First-principles data

tetragonal gold zinc aluminum telluride (AuZn2AlTe4) in I-42m, on the lattice of AgZn2AlTe4 by rev-vdW-DF2 (remark: doubtful: the pseudopotential, basis or grid may have caused an error) => lowest ω_opt(Γ) (< 0 if imaginary) -28.68 cm⁻¹